{"formula": "IrSi", "sg": "Pnma", "case": "I migration by the interstitial mechanism, at rest I takes a site of Si and pushes that atom out", "xc": "r²SCAN", "remark": "not checked against measurements; the lowest interstitial has a host atom off its site, which may take a high barrier to reach; the small cell strains the interstitial, raising its energy; the small cell strains the saddle, raising its energy; a lower path may have been missed; reaching this path from the most stable site may cost more", "migration barrier for diffusion within the (100) plane (without zero-point energy) [eV]": 3.03, "migration barrier for diffusion within the (100) plane (with zero-point energy) [eV]": 3.02}
{"formula": "interfacial Ti in the Ru(0001)/two-layer graphene coincidence supercell", "case": "1 solute per 0.82 nm², 13:16 surface-cell coincidence, twist 13.9°, graphene strain -1% and -1%", "xc": "RPBE+D4", "remark": "the same calculation in r2SCAN missed its lab check; an idealized interface, with no sites tried inside the graphene; its dispersion energy is unsure; its electronic state is unsure", "Rice-Wang change in the work of separation per solute atom (negative if embrittling) (solute on the graphene fracture surface) [eV]": 5.22}
{"formula": "hydroxylated bixbyite In2O3(111), with 3.4 bridging OH per nm²", "case": "reaction O-H* + InMe2(dmp) → O-InMe2* + NMe2Pr (first ligand exchange; dmp = 3-dimethylaminopropyl), 1.78 nm² cell", "xc": "RPBE//r2SCAN+rVV10", "remark": "r2SCAN+rVV10 missed its lab check on barriers; a higher saddle may lie on the way", "activation barrier (from the adsorbed state) [eV]": 0.79, "transition-state energy (relative to the separated reactants) [eV]": 1.47, "reverse barrier (from the adsorbed products) [eV]": 1.64}
{"formula": "H-terminated Ge(110) (one H per surface Ge atom)", "case": "etch step (*Ge)(*GeH)GeCl2 + HCl(g) → (*Ge)GeCl3 + *GeH2 (HCl breaking the Ge-Ge chain bond; once the site has reacted with 1 HCl), lateral cell size: 1.36 nm²", "xc": "HSE06-D3(BJ)//r2SCAN+rVV10", "remark": "its k-points omit Γ, so the gap may be too wide; other bonds change too; the saddle covers only a later part of the step", "theoretical gap of the thin slab with its surface states (at the transition state) [eV]": 0.84}
{"formula": "clean (110)-oriented GaP surface", "case": "reaction Bi(CH3)3(g) → Bi(CH3)2* + CH3* (dissociative adsorption; Bi(CH3)2 goes to the P atom and CH3 to the Ga atom) at two bonded surface atoms (bare Ga and bare P), computational cell spanning 1.25 nm^2", "xc": "transition-state theory on RPBE//r2SCAN+rVV10", "remark": "r2SCAN+rVV10 missed its lab check on barriers", "log10 of the rate of crossing the barrier in s⁻¹ (from the gas at 1 Torr, per free site, 400 °C)": -7.8, "log10 of the rate of crossing the barrier in s⁻¹ (from the gas at 1 Torr, per free site, 550 °C)": -6.2, "log10 of the rate of crossing the barrier in s⁻¹ (from the gas at 1 Torr, per free site, 700 °C)": -5.0}
{"formula": "perovskite cell of 8 BaTiO3 units with co-substitution of 4 Ba by Na and 4 Ti by Nb", "case": "one SQS supercell, zero stress, Cc symmetry, apc ≤ bpc ≤ cpc", "xc": "r2SCAN+rVV10", "remark": "not checked against measurements; includes local shifts around the defects", "mean polar displacement of Ti along a [Å]": 0.104, "mean polar displacement of Ti along b [Å]": 0.118, "mean polar displacement of Ti along c [Å]": 0.118}
{"formula": "grain-boundary diffusion of Co along the (10-12)[1-210] symmetric tilt boundary of hcp Ru", "xc": "GGA-PBEsol", "remark": "the same calculation in r2SCAN missed its lab check; may depend on the cell's width", "activation energy in the easiest direction minus the bulk's [eV]": -1.13, "activation energy in the easiest direction minus the bulk's, plus the segregation energy [eV]": -1.68}
{"formula": "magnesium oxide", "case": "Sc-B pair (Sc_Mg–B_Mg), charge +1, spin 1/2, about Cs symmetry, nucleus: O with 1 B at 1.53 Å and 5 Mg at 2.09 to 2.40 Å, 1.53 Å from the atom with the most spin, mean of 2 alike", "xc": "r2SCAN on HSE06 geometries", "remark": "in a test radical the isotropic part was over 25% off the all-electron value", "isotropic ¹⁷O hyperfine coupling a [MHz]": -64.8, "axial ¹⁷O hyperfine coupling b (A∥ = a + 2b) [MHz]": -6.02}